Simulation summary

When a two-dimensional crystal of TaWSe₄ (lattice fixed to that of TaWS₄) is calculated with GGA-PBEsol, the nearest-neighbor distance averaged over all atoms is 2.530 angstrom, the geometric thickness (center to center of the outermost atoms) is 3.524 angstrom and the average nearest-neighbor distance at the 3-coordinate Se site is 2.542 angstrom.
We ran GGA-PBEsol on TiTaW2Mo4 (space group R-3m) (+1% biaxial strain in the (0001) plane, other dimensions held) and found that its nearest-neighbor distance averaged over all atoms is 2.714 angstrom, its shortest Ta–neighbor distance in the first coordination shell is 2.736 angstrom and its d_max from Ta to its first coordination shell is 2.754 angstrom.
We ran r²SCAN on C16 Zr₂Ni (space group I4/mcm, No. 140) (under biaxial strain of +3% in the (100) plane, other dimensions fixed) and found that its nearest-neighbor distance averaged over all atoms is 2.747 angstrom, its shortest Ni–neighbor distance in the first coordination shell is 2.701 angstrom and its d_max from Ni to its first coordination shell is 2.825 angstrom.
We ran rev-vdW-DF2 on GaAsP₂S₆ (space group P2₁, No. 4) (lattice fixed to that of GaAsP₂Se₆) and found that its nearest-neighbor distance averaged over all atoms is 2.149 angstrom and its avg. 1NN shell distance (S site) is 2.144 angstrom.
When RhTe₂ (space group Pnnm, No. 58) ([010] axis strained by +1%, remaining dimensions unchanged) is calculated with GGA-PBEsol, the nearest-neighbor distance averaged over all atoms is 2.656 angstrom, the shortest Te–neighbor distance in the first coordination shell is 2.656 angstrom and the d_max from Te to its first coordination shell is 2.973 angstrom.
When Mn₂InB₂ (space group Cmmm, No. 65) (strained +5.4% in shear between [001] and [100]) is calculated with GGA-PBEsol, the nearest-neighbor distance averaged over all atoms is 2.041 angstrom and the shortest In–neighbor distance in the first coordination shell is 2.620 angstrom.
When a two-dimensional crystal of TiVP₂S₆ (in-plane strain: +0.8%, biaxial) is calculated with DFT-LDA, the nearest-neighbor distance averaged over all atoms is 2.130 angstrom, the geometric thickness (center to center of the outermost atoms) is 3.088 angstrom, the shortest V–neighbor distance in the first coordination shell is 2.413 angstrom and the d_max from V to its first coordination shell is 2.413 angstrom.
We ran GGA-PBEsol on InGaNSb (space group P3m1, No. 156) (under biaxial strain of +1% in the (0001) plane, other dimensions fixed) and found that its nearest-neighbor distance averaged over all atoms is 2.193 angstrom, its shortest N–neighbor distance in the first coordination shell is 1.936 angstrom and its d_max from N to its first coordination shell is 1.936 angstrom.
We ran GGA-PBE on MgCd₃S₂Te₂ (space group P3m1, No. 156) (lattice fixed to that of MgZn₃S₂Te₂) and found that its nearest-neighbor distance averaged over all atoms is 2.513 angstrom and its average nearest-neighbor distance at the 4-coordinate Cd site is 2.611 angstrom.
We ran GGA-PBEsol on ZrGa3 (space group I4/mmm) (on the lattice of TaGa3) and found that its nearest-neighbor distance averaged over all atoms is 2.671 angstrom and its average nearest-neighbor distance at the 12-coordinate Zr site is 2.802 angstrom.
We ran GGA-PBE on MoCoZn₂ (space group P4/mmm, No. 123) (strained +4.5% in shear between [001] and [110]) and found that its nearest-neighbor distance averaged over all atoms is 2.563 angstrom, its shortest Mo–neighbor distance in the first coordination shell is 2.615 angstrom and its d_max from Mo to its first coordination shell is 2.892 angstrom.
When CoPdSi2 (space group P21) (+3% uniaxial strain along [010], other dimensions held) is calculated with GGA-PBEsol, the nearest-neighbor distance averaged over all atoms is 2.392 angstrom, the shortest Si–neighbor distance in the first coordination shell is 2.367 angstrom and the d_max from Si to its first coordination shell is 2.990 angstrom.